HfZr2NbS8 (C222, orthorhombic) was studied in WC, where its DOS near EF (about ±0.4 eV) equals 0.368 states/eV per atom. Within DFT (PBEsol), SrCd2F6 (C2/m, monoclinic) is found to have a formation enthalpy of -2.70 eV/atom. Within DFT (PBEsol), Ca2BiSbO6 (C2/m, monoclinic) (remark: doubtful) is found to have a hole effective mass mh* harmonically averaged over directions of 1.278 m0. Experiment gives CBr4 (C2/c) at ambient pressure a density of 3.42 g/cm³. monoclinic CBr4 (C2/c, monoclinic) (at 2 GPa) was studied in r2SCAN+D3(BJ), where its unit-cell parameter a equals 20.16 angstrom, its b lattice parameter equals 11.22 angstrom, its lattice parameter c equals 19.76 angstrom, its ρ_calc equals 4.268 g/cm³, its average nearest-neighbor distance equals 1.937 angstrom and its minimum first-shell coordination distance d_min of C equals 1.933 angstrom. Within DFT (PBEsol), ordered ZnS0.125Se0.875 (P3m1, trigonal) is found to have a hole effective mass mh* harmonically averaged over directions of 0.289 m0. Sr3BiO6 (R-3, rhombohedral) (-0.5% uniaxial strain along [0001]) was studied in DFT (PBEsol), where its strain energy per atom equals 0.160 meV/atom and its σ_uniaxial (tensile > 0) equals -0.443 GPa. Within r2SCAN meta-GGA, Mg2ZnS2Te (Cmc21, orthorhombic) is found to have a formation enthalpy of -1.23 eV/atom. Ca3Re2O7 (I4/mmm) was studied in r2SCAN meta-GGA, where its formation enthalpy equals -2.31 eV/atom. Within rVV10, C31H19N3 (Cc, monoclinic) is found to have a CBM effective mass of 5.94 m0. ZrPdAuIn (F-43m, cubic) (-2% biaxial strain in the (111) plane) was studied in DFT (PBEsol), where its volume per atom equals 17.8 A^3/atom. Within HSE06 hybrid DFT, LaPd6Pb (P4/mmm, tetragonal) (remark: doubtful: it includes the strain energy of another functional's geometry) is found to have a formation enthalpy of -0.74 eV/atom. UNi2Ge2 (I4/mmm, tetragonal) was studied in HSE06 hybrid DFT, where its formation enthalpy equals -0.69 eV/atom. Within DFT (PBEsol), Hf7Mo (P4/mmm, tetragonal) is found to have a DOS near EF (about ±0.2 eV) of 1.523 states/eV per atom. Within DFT (PBEsol), Sm2NiZnO6 (C2/m, monoclinic) is found to have a volume per atom of 10.8 A^3/atom. Sn3NbN (Pm-3m, cubic) was studied in WC, where its K0 equals 107 GPa. Within HSE06 hybrid DFT, CuIn5 (P4/mmm, tetragonal) (-1.5% biaxial strain in the (100) plane) is found to have a DOS near EF (about ±0.2 eV) of 0.381 states/eV per atom, a strain energy per atom of 3.784 meV/atom and a ⟨σ∥⟩ (tension positive) of -1.323 GPa. Within DFT (PBEsol), Ba2SnO4 (Fddd, orthorhombic) is found to have a formation enthalpy of -2.31 eV/atom. Within DFT-LDA, Au5Co (Cmmm, orthorhombic) (no spin) (remark: doubtful: it includes the strain energy of another functional's geometry) is found to have a relative energy (reference: run with ferromagnetic initial moments) of 152.7 meV per Co atom. Within r2SCAN meta-GGA, Mg2Nb2O7 (C2/m, monoclinic) is found to have a formation enthalpy of -2.99 eV/atom. Within MACE-MPA-0 (machine-learned potential), KLaZr2O6 (P4/mmm, tetragonal) is found to have a lowest zone-center optical phonon frequency (negative if imaginary) of -96.07 cm^-1. Within r2SCAN meta-GGA, Ba4CuPdSi6 (Fmm2, orthorhombic) is found to have a volume per atom of 25.5 A^3/atom. Ta3W3Cr2 (Immm, orthorhombic) was studied in DFT (PBEsol), where its formation enthalpy equals 0.00 eV/atom. Within r2SCAN meta-GGA, In2SiO5 (Pnma, orthorhombic) (on the lattice of Y2SiO5) (remark: doubtful) is found to have a hole effective mass mh* harmonically averaged over directions of 4.001 m0. Co8Pt (I4/mmm) was studied in MACE-MPA-0 (machine-learned potential), where its volume per atom equals 11.5 A^3/atom.